Computed values

* bixbyite In₂O₃ (space group Ia3̄), Mg–N defect pair (Mg_In–N_O): PBE0 metastable (3+/2+) level relative to the valence band maximum 1.38 eV
* double perovskite La₂MgTiO₆, O vacancy defect (Vac_O), at (0.33, 0.22, 0.04) on a 4e lattice site: r2SCAN with HSE06 band edges (remark: further charges may be stable) (2+/+) level relative to the valence band maximum 3.36 eV, (2+/+) level's depth below the conduction band minimum 1.58 eV, (+/0) level relative to the valence band maximum 4.00 eV, (+/0) level's depth below the conduction band minimum 0.94 eV
* Ag3Sn (space group Fm-3m), (111) surface, ending in half a plane of Ag over Ag and Sn: r2SCAN γ_surf 0.75 J/m^2
* olivine-type Ca₂SiS₄, Si interstitial (Siᵢ): HSE06 (0/-) level relative to the valence band maximum 2.95 eV, (0/-) level's depth below the conduction band minimum 1.30 eV, (-/2-) level relative to the valence band maximum 3.61 eV, (-/2-) level's depth below the conduction band minimum 0.64 eV
* Mn3Al9Si (space group P63/mmc), neutral Al vacancy, site 12k at 0.2 0.41 0.56, Al-rich: r2SCAN formation energy without structural relaxation 1.49 eV, ΔM_tot 0.4 μ_B
* ordered Mg₀.₂₅Hg₀.₇₅Te (space group P4̄3m), F on the Te site (F_Te): r2SCAN+rVV10 with HSE06 band edges (+/0) level relative to the valence band maximum 0.76 eV, (+/0) level's depth below the conduction band minimum 0.00 eV
* Li₅La₅Si₄N₁₂ (space group P4̄b2), Zr on the La site (Zr_La), 2d position, fractional coordinates 0, 0.5, 0.5: r2SCAN with HSE06 band edges (remark: further charges may be stable) (+/0) level relative to the valence band maximum 3.20 eV, (+/0) level's depth below the conduction band minimum 0.33 eV
* Ag₂ZnSiTe₄ (space group I4̄), Ag vacancy defect (Vac_Ag), 2a (0, 0, 0): HSE06 (0/-) level relative to the valence band maximum 0.04 eV, (0/-) level's depth below the conduction band minimum 1.51 eV
* ErAsTe (space group Pnma), (101) surface plane, top layer ErTe, then Te, from the bulk band edges: HSE06 (remark: 4f levels left out) electron affinity χ 3.78 eV
* Y3AlO6 (space group R-3), (21-34) surface, ending in Y2O3 over YO3, from the bulk band edges: r2SCAN E_vac − E_VBM 5.38 eV
* AgCoO2 (space group P63/mmc), interstitial Co, in the growth that favours it most: r2SCAN with HSE06 band edges formation energy at the VBM for charge state +1 2.90 eV, formation energy at the VBM for charge state 0 4.21 eV, formation energy at the VBM for charge state -1 7.06 eV
* Ce₂N₂Se (space group P3̄m1), (101̄0) surface plane, top layer a half-occupied layer of Se, then CeN: r2SCAN theoretical surface band gap 1.10 eV
* Y₂FeGa₈ (space group P4/mmm), (101) surface plane, top layer a half-occupied layer of Ga, then Ga and Y: r2SCAN E_vac − E_F 3.79 eV
* CaB₄O₇ (space group Pmn2₁), F on the O site (F_O), at (0, 0.78, 0.6) on Wyckoff site 2a, growth optimized to form this defect: r2SCAN with HSE06 band edges (remark: further charges may be stable) formation energy at the VBM for charge state +1 -2.89 eV, formation energy at the VBM for charge state -1 8.46 eV
* ordered ZnSnAs₁.₅P₀.₅ (space group C2), O on the P site (O_P): r2SCAN+rVV10 with HSE06 band edges (remark: further charges may be stable) PL FWHM (300 K, hole capture, initial charge 0) 0.21 eV
* sapphire (Al₂O₃), C–Zr defect pair (C_O–Zr_Al): HSE06 (remark: C_O–Zr_Al(+7) has rearranged away from the named sites; C_O–Zr_Al(+7) may not be converged; the host may rearrange around C_O–Zr_Al(+7)) metastable (7+/6+) level relative to the valence band maximum 1.06 eV, metastable (7+/6+) level's depth below the conduction band minimum 7.04 eV
* Ru₃Al₂B₂ (space group Cmmm), pair of Al_B and B_Al antisite defects, charge: 0: r2SCAN swap energy ΔE_swap for two nearby atoms 2.13 eV
* Bi₂O₃ (space group P4̄2₁c): r2SCAN with HSE06 band edges n-type pinning energy below the conduction band minimum 0.00 eV
* SrMgB₂O₅ (space group P2₁/c), (001) surface plane, top layer O, then Sr, from the bulk band edges: r2SCAN electron affinity χ 0.66 eV
* SrMg₃SiN₄ (space group I4₁/a), Sr vacancy defect (Vac_Sr): r2SCAN with HSE06 band edges (remark: further charges may be stable) (-/2-) level relative to the valence band maximum 0.96 eV, (-/2-) level's depth below the conduction band minimum 2.80 eV
* ordered Cd₀.₈Zn₀.₂S (space group R3m), Li on the Zn site (Li_Zn), at the defect's most favorable μ limit: r2SCAN with HSE06 band edges midgap formation energy 0.02 eV
* K3AsS4 (space group Pnma), (010) surface, ending in K over S: r2SCAN+rVV10 shift of the outer K atoms toward the vacuum, relative to the slab midplane -0.18 Å
* ordered Sc₀.₂₅Al₀.₇₅N (space group Cm), Nd on the Sc site (Nd_Sc), at the defect's most favorable μ limit: r2SCAN with HSE06 band edges (remark: further charges may be stable) midgap formation energy 1.65 eV
* C₈H₈O₂ (space group P2₁/c), N on the O site (N_O), Wyckoff position 4e at (0.24, 0.72, 0.47), chemical potentials fixed by the host's decomposition products: r2SCAN+rVV10 with HSE06 band edges formation energy at the VBM for charge state +1 2.70 eV, formation energy at the VBM for charge state 0 1.98 eV, formation energy at the VBM for charge state -1 4.04 eV